Simulation summary

According to DFT (LDA), trigonal RuCrN2 (P3m1) has a DOS within ~0.2 eV of E_F of 0.532 states/eV per atom, a spin polarization around the Fermi energy of -27.60 % and a maximum local spin moment of 1.561 μ_B. At the DFT (PBEsol) level, rhombohedral ZrWSiN (R3m) shows a DOS within ~0.2 eV of E_F of 0.613 states/eV per atom and an average band velocity magnitude at E_F of 3.549 10⁵ m/s. At the DFT (PBE) level, Fe3RhN (Pm-3m) (+1.6% biaxial strain in the (111) plane, other dimensions held) shows a DOS within ~0.2 eV of E_F of 1.110 states/eV per atom, a spin polarization around the Fermi energy of -11.86 % and a maximum local spin moment of 2.308 μ_B. At the AM05 level, cubic CoTiF6 (Fm-3m) (-1.5% isotropic strain within the (001) plane) (remark: not the ground state) shows a DOS within ~0.2 eV of E_F of 0.802 states/eV per atom, a spin polarization around the Fermi energy of -100 % and a maximum local spin moment of 2.712 μ_B.